Computed values

CdHg3ZnTe5 (R3m), Sb substituting for Te (site 4 of 5), 1 in 20 by SG4 (remark: doubtful: it includes the strain energy of another functional's geometry) -> substitution energy 1.31 eV
Sn2CuS4 (I41/amd), Ag incorporated on the Cu sublattice, 1/4 substitution by LDA (remark: doubtful: it includes the strain energy of another functional's geometry) -> substitution energy 0.31 eV
Al6Cu2NiPt (P3m1), Si incorporated on the Al sublattice (site 6 of 6), 1/24 substitution by PBEsol -> substitution energy 0.70 eV
braggite Pt3PdS4, I incorporated on the S sublattice, 1/16 substitution by r2SCAN -> substitution energy 2.30 eV
CoMn7 (Fm-3m), Ga incorporated on the Co sublattice, 1/4 substitution by PET-OMat-S (machine-learned potential) -> substitution energy 0.18 eV
Al2Zn3Si3N8 (Pm), O incorporated on the N sublattice (site 6 of 8), 1/16 substitution by SevenNet-0 (machine-learned potential) -> substitution energy -1.73 eV
Ga3AlAs2Sb2 (Pm), Pb substituting for Ga (site 3 of 3), 1 in 12 by HSE06 (remark: doubtful: it includes the strain energy of another functional's geometry) -> substitution energy 1.88 eV
Sc5Si3 (P63/mcm), Ba incorporated on the Sc sublattice (8-fold site), 1/20 substitution by LDA (remark: doubtful: it includes the strain energy of another functional's geometry) -> substitution energy 3.34 eV